First-principles data

[r2SCAN meta-GGA] BeAl2C2 (R3m): volume per atom = 10.1 Å^3/atom
[HSE06 hybrid DFT] BaGe3SiO9 (P3): volume per atom = 13.0 Å^3/atom